Fe on Dy's site in Dy2O3 [Ia-3] (on the 8a site with 6 O neighbours at a mean 2.28 Å) was studied in DD-RSH-CAM (remark: this charge state isn't settled), where its shortest Fe–O bond length, q = +3 equals 1.90 Å, its displacement of Fe from the lattice site in charge state +3 equals 0.46 Å, its shortest Fe–O bond length, q = +1 equals 1.97 Å, its displacement of Fe from the lattice site in charge state +1 equals 0.16 Å, its shortest Fe–O bond length, q = 0 equals 2.10 Å and its displacement of Fe from the lattice site in charge state 0 equals 0.00 Å. Fe on Sn's site in Zn2SnO4 [P4122] was studied in DD-RSH-CAM (remark: this charge state isn't settled), where its shortest Fe–O bond length, q = -1 equals 1.96 Å and its displacement of Fe from the lattice site in charge state -1 equals 0.04 Å.